First-principles data

| compound | space group | case | method | remark | result | observed |
|---|---|---|---|---|---|---|
| TiNbRu3Ag | Amm2 | - | MACE-MPA-0 (machine-learned potential) | - | bulk modulus K 210 GPa | - |
| AlSe (aluminium monoselenide) | Fm-3m | - | DFT-HSE06 | - | atomic volume 20 Å3/atom | - |
| D022 VPt3 | I4/mmm | +3% biaxial strain parallel to (100), zero out-of-plane strain | DFT-PBEsol | - | lowest zone-center optical phonon frequency (negative if imaginary) 91.25 cm⁻¹ | - |
| ScGaN2 | R-3m | - | DFT-HSE06 | - | calculated band gap E_g 2.7 eV | - |
| W4MoC5 | P-6m2 | - | HSEsol | - | calculated band gap E_g 0.0 eV | - |
| Zn2Cd3S3Se2 | R3m | - | MACE-MPA-0 (machine-learned potential) | - | bulk modulus K 49 GPa | - |
| IrAsSe | P213 | - | DFT-PBEsol | - | ΔE_f -0.5 eV per atom | - |
| Pt4CuAl3 | P4/mmm | same cell size and shape as Ni4CuAl3 | DFT-r2SCAN | - | avg. NN distance r_NN 2.450 Å; average distance from the Pt site to its 8 nearest neighbors 2.463 Å | - |
| CaLa2CrO6 | R-3 | - | r2SCAN+rVV10 | - | largest atomic spin magnetic moment 2.037 μ_B | - |
| Ge4MgSSe4 | R3m | - | DFT-PBEsol | without LO-TO splitting | highest Γ-point phonon frequency 266 cm⁻¹ | - |
| Pd2InAl | P4/mmm | - | HISS | - | calculated band gap E_g 0.0 eV | - |
| SrCaTi2F10 | C2 | - | r2SCAN+rVV10 | - | ΔE_f -3.9 eV per atom | - |
| Mo2Pd5Ir | Amm2 | sheared by +2.25% between the [100] and [001] axes | DFT-r2SCAN | - | lowest zone-center optical phonon frequency (negative if imaginary) 69.43 cm⁻¹ | - |
| InSe (indium(II) selenide) | Pnnm | - | DFT-r2SCAN | - | θ_D from elastic constants 190.4 K | InSe (hexagonal): Debye temperature = 190 K |
| GaAl6Sb3As4 | C2/m | - | SCAN+rVV10 | - | ΔE_f -0.1 eV per atom | - |
| B19 NbPt | - | -1.6% uniaxial deformation along [001] | DFT-HSE06 | without LO-TO splitting | highest Γ-point phonon frequency 220 cm⁻¹ | - |